r2SCAN meta-GGA run on Mo3VS5Se3 (space group Pm), Vac_Se[0] (site 1 of 3), supercell size: 24 atoms, reference: pure elements (remark: doubtful: it includes the strain energy of another functional's geometry) finished: defect formation enthalpy ΔHf = 2.7 eV
DFT (PBEsol) run on PbTe, (11-20) film, about 11 Å thick, with Hg for the outermost Pb finished: IP = 4.8 eV
HSE12s run on TiNi4 (space group I4/m) finished: calculated E_gap = 0.0 eV
r2SCAN meta-GGA run on CdHg2Te3(010) surface (space group Cc), film 6.9 angstroms in thickness finished: γ_surf = 0.2 J/m2